{"compound": "layered perovskite Li₂La₂Ti₃O₁₀", "system": "(103) facet, top layer a half-occupied layer of TiO, then O, from the bulk band edges", "method": "DFT-HSE06", "conduction band minimum below the vacuum level [eV]": 3.13}